First-principles data

| Crystal | Symmetry | System | Theory | Root-mean-square displacement of Y along one axis at 298 K by PBEsol [Å] |
|---|---|---|---|---|
| YTcSi (yttrium technetium silicide) | P4/nmm, tetragonal | element: Y | PBEsol, harmonic | 0.091 |